Computed values

crystal, case, method, remark, nuclear quadrupole coupling constant C_Q of ⁷¹Ga [MHz], EFG asymmetry parameter η
glassy InGaZnO4, "Ga atom (bonded to 4 O; 3.11 Å from the defect) at interstitial H (charge -1; as a hydroxyl; nearest metals Zn at 2.4 Å, Ga at 2.5 Å, Ga at 2.7 Å, Zn at 2.9 Å and Zn at 2.9 Å)", r²SCAN, "such values missed their lab check; a learned potential made the glass; it may ionize in a larger cell; metals trap two of the electrons, and in HSE06 such forms are almost never as stable as charge +1", 39.8, 0.15